When substitutional Al on the Pt sublattice paired with a single Pt vacancy in Al₃Pt₂ in P3̄m1 is calculated with PBEsol (remark: the same calculation in r2SCAN missed its lab check on diffusion in compounds; a lower path may exist), the in-plane migration energy Em (⊥ c) is 2.28 eV, the Q⊥c (formation plus migration), stoichiometric crystal at 300 °C is 5.30 eV, the basal-plane migration barrier relative to the lowest metastable state on the path is 2.20 eV, the migration energy Em (∥ c) is 3.28 eV, the defect formation energy plus migration barrier along the c axis, stoichiometric crystal at 300 °C is 6.31 eV and the diffusion barrier along [001] with the lowest metastable state along the pathway as the energy zero is 3.20 eV.